First-principles data

Sc4S3O5 (space group Cm) by SevenNet-0 (machine-learned potential) -> elastic Debye temperature 386.4 K
ruthenium monosilicide (RuSi) (space group P4/nmm) by DFT (PBEsol) -> resistivity from phonons at 300 K (in the basal plane) 26.20 μΩ cm, resistivity from phonons at 300 K (along c) 61.19 μΩ cm, electron-phonon coupling constant λ 0.508, electrons' mean free path at 300 K 4.435 nm
In3AsS3 (space group Cm) by AM05 (remark: doubtful: the gap is so narrow that the bands may be inverted) -> hole mass (harmonic mean over directions) 0.760 m_e
MgCa4Te5 (space group R-3m) by HSE06 hybrid DFT (remark: doubtful: it includes the strain energy of another functional's geometry) -> energy of formation -1.7 eV per atom
Zn3S2Se (space group R3m), +4.5% biaxial strain in the (0001) plane, other dimensions held by HSE06 hybrid DFT -> calculated band gap 2.5 eV
ZnNi4Zr (space group F-43m) by r2SCAN+rVV10 -> volume 12 Å³ per atom
indium (In) (space group I4/mmm) by vdW-DF3-opt2 -> density of states within about 0.2 eV of the Fermi level 0.439 states/eV per atom, mean Fermi velocity 15.01 10⁵ m/s
TaS (space group P-6m2) by rSCAN -> calculated band gap 0.0 eV
In7N2P4As (space group R3m), -1.5% uniaxial strain along [11-20] by r2SCAN meta-GGA -> lowest optical phonon at the zone centre (negative if imaginary) 28.61 cm⁻¹
AuAg (space group P-6m2) by HSE06 hybrid DFT (remark: without LO-TO splitting) -> top optical phonon 127 cm⁻¹
GaCdSbTe (space group R3m), +1.5% biaxial strain in the (0001) plane by r2SCAN meta-GGA (remark: without LO-TO splitting) -> top optical phonon 197 cm⁻¹
MoGeSi (space group Fdd2) by GAM -> energy of formation -0.7 eV per atom